Calculated properties

Crystal & Symmetry & System & Functional & Remark & Result \\
\hline
Ti$_{6}$CBi$_{2}$ & I4/mmm & (1 0 1) slab, film thickness 19.4 Å & HSE & - & calculated band gap 0.00 eV \\
Nb$_{2}$Se & C2/m & - & GGA-PBEsol & - & formation energy -0.58 eV per atom \\
ordered InTe$_{0.5}$Se$_{0.5}$ & P6$_{3}$mc & two-dimensional structure, layer number N = 1 & r2SCAN+D3(BJ) & doubtful & ionization energy 5.91 eV \\
CsK$_{4}$CuO$_{2}$Se & P4/mmm & fluorine substitutional on oxygen (F$_{O}$), substituted fraction x = 1/8 & HSE & - & calculated widest gap near the Fermi level 1.940 eV; calculated gap between filled and empty levels 0.000 eV; net spin moment of the cell 1 μB; largest spin moment on one atom 0.149 μB \\
Nb$_{6}$NiAu & Pm$\bar{3}$ & neutral missing gold atom (v$_{Au}$), 32-atom supercell & HISS & - & density of states within about 0.4 eV of the Fermi level 0.839 states/eV per atom \\
PtGaGe & F-43m & - & SCAN+rVV10 & - & density of states within about 0.4 eV of the Fermi level 0.295 states/eV per atom \\
Cu$_{2}$TeBr$_{6}$ & R$\bar{3}$ & neutral tellurium antisite on the copper site (Te$_{Cu}$), relative to the pure elements, supercell of 36 atoms & r2SCAN+D3(BJ) & - & formation energy 2.29 eV \\
ordered Sn$_{0.25}$Ge$_{0.75}$S$_{0.25}$Te$_{0.75}$ & Pm & - & HSEsol & - & calculated band gap 0.23 eV \\
ScFeIrRh & F-43m & - & GGA-PBEsol & - & lattice constant a 6.156 Å; density 11.27 g/cm³; mean distance to the nearest neighbour 2.665 Å; shortest distance between two atoms 2.665 Å \\
Ti$_{2}$AgAl$_{3}$ & P3m1 & (11$\bar{2}$0) slab, film thickness 5.8 Å & HSE & doubtful: it includes the strain energy of another functional's geometry & surface energy 1.39 J/m² \\
Hf5Te4 & I4/m & La substituting for Hf (13-fold site), 20% La & mBEEF & - & density of states within about 0.4 eV of the Fermi level 0.764 states/eV per atom \\
Ti$_{2}$CrZn & P4/mmm & (1 1 0) slab, film thickness 6.5 Å & r²SCAN & - & work function 4.37 eV \\
VFeMo$_{6}$B$_{8}$ & Cm & - & GGA-PBEsol & - & calculated band gap 0.00 eV \\
AlNbO4 & C2/c & - & r2SCAN+rVV10 & - & formation energy -3.09 eV per atom \\
Cd2ZnS3 & Pmn21 & (010) surface, 12.1 Å film & r²SCAN & - & surface energy 0.49 J/m² \\
MgTi$_{3}$O$_{6}$ & R$\bar{3}$ & (11$\bar{2}$0) slab, film thickness 5.2 Å & GGA-PBEsol & - & ionization energy 4.02 eV \\
TaW$_{2}$Mo$_{8}$ & C2/m & (1 0 0) slab, film thickness 11.2 Å & r²SCAN & - & density of states within about 0.2 eV of the Fermi level 0.710 states/eV per atom \\
RbNa$_{2}$Bi & Pmmn & (1 0 0) slab, film thickness 10.9 Å & r2SCAN+rVV10 & - & calculated smallest direct gap 0.571 eV \\
Pt$_{8}$Ge & I4/mmm & (1 0 0) slab, film thickness 8.3 Å & MACE-MPA-0 (machine-learned potential) & - & surface energy 1.56 J/m² \\
TiRuP & P-62m & (10-10) surface, 16.1 Å film & HSE & doubtful: it includes the strain energy of another functional's geometry & surface energy 2.70 J/m² \\
BaCaZn & C2/m & (1 1 0) slab, film thickness 8.5 Å & r2SCAN+SOC & - & density of states within about 0.2 eV of the Fermi level 0.906 states/eV per atom \\
NaFeO$_{6}$I & P312 & - & r²SCAN & - & lattice constant a 4.985 Å; lattice constant c 5.160 Å; density 4.512 g/cm³; mean distance to the nearest neighbour 1.939 Å; shortest distance between two atoms 1.875 Å \\
MoAlSb & I4mm & (1 0 0) slab, film thickness 5.2 Å & r²SCAN & - & work function 4.34 eV \\
Heusler FeCo$_{2}$Ga & - & (1 1 0) slab, film thickness 6.0 Å & MACE-MPA-0 (machine-learned potential) & - & surface energy 2.00 J/m² \\